Simulation summary

rhombohedral Au3Cs3Sb2 (R-3m) by GGA-PBE → magnetic moment 0.00 μB/atom
trigonal V3Cr2Se6 (P-31m) by r²SCAN → calculated band gap 0.00 eV
TlCdClF2 (P4mm) by rev-vdW-DF2 → step in the vacuum level across a free layer 4.81 eV, depth of a free layer's lowest empty level below the vacuum's 4.53 eV
orthorhombic CuBaSi2O6 (Cmcm) by r²SCAN → largest atomic moment 0.70 μB, magnetisation 0.00 T, lead of parallel spins over the best other order -12 meV per magnetic atom
rhombohedral CuAgF6 (R-3) by HSE06+D3 → calculated least direct gap 3.07 eV, density 4.85 g/cm³
orthorhombic Mn5H2F8 (Pmn21) by r2SCAN+U → largest atomic moment 4.23 μB, magnetisation 0.31 T, lead of parallel spins over the best other order -30 meV per magnetic atom
hexagonal Ga3PtNi2Zr3 (P-62m) by r²SCAN → bulk modulus 158 GPa
zinc-blende BeSe (F-43m) by r²SCAN → magnetic moment 0.00 μB/atom
orthorhombic BeCN2 (Cmc21), non-spin-polarized by r²SCAN → volume 7.5 Å³/atom
rhombohedral KTaP2O8 (R-3) by r²SCAN → magnetic moment 0.00 μB/atom
rhombohedral SrSO3 (R3m) by r2SCAN+rVV10 → density 3.79 g/cm³, cohesive energy 4.98 eV/atom [experimental value: SrSO3 (orthorhombic): density 3.9 g/cm³]
β-MnO2 (P42/mnm), start: r²SCAN by DFT (r2SCAN) → band gap of the r2SCAN run from which G0W0 starts 0.40 eV